Computed values

When the (100) surface of Ti$_{3}$Ta in Imm2, No. 44 (7.0 Å slab) is calculated with r²SCAN+D3(BJ)-ATM+SOC, the work function Φ is 3.33 eV. We ran r²SCAN+SOC on the (10-10) surface of BaRhPt$_{2}$Ga$_{4}$ in R-3m, No. 166 (6.1 Å slab) and found that its work function Φ is 3.80 eV.